First-principles data

Q: What does ωB97X-D3(BJ) give for the gas-phase oxidative addition NbHCp2 + NH3 → NbH2(NH2)Cp2?
A: The transition-state entropy relative to the separated reactants at 298 K and 1 bar for the triplet pathway is -137.4 J/(mol K) and the zero-point vibrational energy (ZPVE) contribution to the enthalpy of activation from the isolated reactants on the triplet surface is -8.6 kJ/mol.

Q: What does HSE06 on r²SCAN geometries give for a Zn atom (bonded to 4 O; 2.44 Å from the defect) at interstitial H (charge +1; as a hydroxyl; nearest metals Ga at 2.4 Å, Ga at 2.4 Å, Zn at 2.4 Å, Ga at 2.8 Å and Zn at 3.1 Å) in amorphous indium gallium zinc oxide with an atomic ratio of In:Ga:Zn = 1:4:1 (remark: such values missed their lab check; a learned potential made the glass)?
A: The ⁶⁷Zn C_Q is -36.1 MHz.

Task: estimate the DFT (r2SCAN) result for a free-standing 1.1 nm thick (100) film of CuAl2 (I4/mcm) (11 atomic layers, both faces Al-terminated and cut 1.09 Å above the next Al layer, with 3.5 Cl atoms/nm² adsorbed in an ordered layer on the top face, 300 K, current along [001]) (remark: not checked against measurements; partly reconstructed from the ideal cut).
Answer: Sharvin conductance per unit width 11.9 G₀/nm, ballistic electrical conductance divided by cross-section area 0.840 ×10¹⁵ S/m², ratio of ballistic conductance per cross-sectional area to that of the bulk 0.754, σ/σ_bulk (same constant τ) 0.581 and ballistic conductance normalized to the clean-film value in the same crystallographic direction 0.896

Task: estimate the PBEsol on HSE06 geometries result for La on Hf's site next to interstitial Li in monoclinic HfO2 (P21/c) (charge +1, spin 1/2, about C1 symmetry, nucleus: Hf with 7 O at 2.03 to 2.73 Å and 1 Li at 2.58 Å, 2.73 Å from the atom with the most spin) (remark: the isotropic part lacks core polarization).
Answer: isotropic hyperfine coupling constant of ¹⁷⁷Hf -9.16 MHz and ¹⁷⁷Hf anisotropic hyperfine parameter b (A∥ = a + 2b) -0.20 MHz

Q: What does DD-PBE0 on HSE06 geometries give for Hf on Al's site next to Ti on Al's site in wurtzite AlN (P63mc) (charge -1, spin 3/2, about C1 symmetry) (remark: the ground state is unsure)?
A: The net unpaired spin on all aluminum atoms combined is 0.36 electrons, the net unpaired spin on all hafnium atoms combined is 0.46 electrons, the net unpaired spin on all nitrogen atoms combined is 0.52 electrons and the net unpaired spin on all titanium atoms combined is 1.67 electrons.

Task: estimate the DFT (r2SCAN) result for GaSb (F-43m) (in tension along [111], other stresses relaxed) (remark: past the first instability in r2SCAN).
Answer: length of the most stretched Ga–Sb bond at 15% tensile strain 3.015 Å, length of the most stretched Ga–Sb bond at 16% tensile strain 3.055 Å, length of the most stretched Ga–Sb bond at 17.5% tensile strain 3.119 Å and length of the most stretched Ga–Sb bond at 20% tensile strain 3.246 Å

Q: What does hybrid DFT (HSE06) give for Al on Si's site next to Si on N's site in beta-Si3N4 (P63/m) (on the N site with 3 Si neighbours at a mean 1.73 Å, net spin 0 μB at charge 0 and 1 μB at charge -1, in a metastable form at charge -1) (remark: one charge is never the lowest (negative U); the pair isn't bound at some charges)?
A: The ΔQ (0/-1) is 3.62 amu^½ Å and the largest shift in atomic position between the relaxed 0 and -1 charge states is 0.59 Å.

Q: What does hybrid DFT (HSE06) give for a nearest-neighbor V_C–N_C pair in C (Fd-3m) (charge 0, spin 1/2, about Cs symmetry, nucleus: C with 4 C at 1.53 to 1.55 Å, 2.42 Å from the atom with the most spin, mean of 2 alike, the higher in isotropic coupling's size of 2 such) (remark: may be spin-contaminated)?
A: The ¹³C hyperfine A-tensor eigenvalue closest to zero is 28.7 MHz, the intermediate-magnitude principal value of the ¹³C hyperfine tensor is 29.1 MHz, the largest-magnitude principal value of the ¹³C hyperfine tensor is 43.5 MHz and the core contribution to A_iso(¹³C) is -4.71 MHz.

Q: What does DFT (r2SCAN) give for a P_Ge center in alpha-quartz GeO₂ (charge +1, C2 symmetry, local vibrational mode: the 6th highest of 9, in a phonon gap) (remark: may lie within the host's longitudinal optical band)?
A: The fraction of the mode's kinetic energy on a nearby Ge atom (smaller contribution of 2 such atoms) is 0.04 and the tilt of the defect P atom's oscillation direction away from the c-axis is 5 degrees.

Task: estimate the transition-state theory on rev-vdW-DF2//r²SCAN+rVV10 result for the etch step (*Si)(*SiH)2Si(CH3) + HF(g) → (*Si)(*SiH)SiF(CH3) + *SiH2 (HF breaking the Si-Si chain bond) on H/Si(110) at a coverage of one H on every top-layer Si atom (simulation cell of 1.25 nm²) (remark: r2SCAN+rVV10 missed its lab check on barriers).
Answer: log base 10 of the number of barrier crossings per second per open site from the gas at 25 °C and 1 Torr -26.1, log base 10 of the number of barrier crossings per second per open site from the gas at 250 °C and 1 Torr -13.9, log base 10 of the number of barrier crossings per second per open site from the gas at 600 °C and 1 Torr -7.3 and log10 of the rate constant in s⁻¹ for passage from the adsorbed state through the TS at 25 °C -19.4

Q: What does rev-vdW-DF2 give for Ni_Ta in ε-TaN(10-11) (N termination, site depth 3.7 Å) (remark: this method missed its lab check on pure metals)?
A: The substitutional formation energy referenced to ferromagnetic solid Ni and to solid Ta is 4.23 eV.

Task: estimate the ωB97M-V/SMD//B3LYP-D4 result for the aqueous Si(GeH₃)(SiH₃)(OH)-GeH₃ + HF₂⁻ reaction (Si–Ge cleavage, SiGe cluster model) (3 additional explicit water molecules, 1 M etchant, associative mechanism) (remark: this method missed its lab check; no saddle was found, so a constrained structure stands in for it).
Answer: Gibbs energy at 25 °C of the second transition state, where the silicon–germanium bond breaks, referenced to infinitely separated reactants 53.1 kJ/mol

Q: What does hybrid DFT (HSE06) give for a Ga atom (bonded to 1 H at 1.69 Å and 3 O at 1.79 to 1.85 Å; bonded to the added H; 1.0 Å into the amorphous In3GaZn2O8 from the interface) at an O vacancy with added 2 H (charge +2; 0.4 Å into the amorphous In3GaZn2O8 from the interface) in a stack of amorphous HfO2 on amorphous In3GaZn2O8 (remark: one small model of the interface)?
A: The ground-state IAO charge of Ga is 0.88 e.

Q: What does hybrid DFT (HSE06) give for a V_Ti center in anatase TiO₂ (I4₁/amd) (total magnetic moment 2 μB for q = 0 and 1 μB for q = -1, metastable configuration at q = -1) (remark: one charge is never the lowest (negative U); the host also self-traps holes; such energies were too low in their lab check)?
A: The classical (Franck-Condon) emission energy for radiative hole capture at charge -1 is 0.57 eV.

Q: What does HSE06 on r²SCAN geometries give for an In atom (bonded to 6 O; 3.50 Å from the defect) at an O vacancy with one H 2.0 Å away (charge -1; as H on metal; the missing O was bonded to 1 In and 2 Ga; the metals nearest to the vacant site are In at 1.5 Å, Ga at 2.0 Å, Ga at 2.6 Å, Zn at 3.3 Å and Ga at 3.4 Å) in amorphous In-Ga-Zn oxide (In:Ga:Zn = 2:3:1) (remark: such values missed their lab check, which had only other elements; a learned potential made the glass; it may ionize in a larger cell; metals trap two of the electrons, and in HSE06 such forms are almost never as stable as charge +1)?
A: The ¹¹⁵In NMR quadrupolar coupling parameter C_Q is -107 MHz.

Q: What does DFT (r2SCAN) give for the substitutional Mn-Mn pair on Cu sites in Cu (Fm-3m) (108 sites, pair separation 3.55 Å, site-to-site distance 3.57 Å, 4 host atoms adjacent to both, ferromagnetic (parallel) spins)?
A: The Mn magnetic moment is 3.92 Bohr magnetons.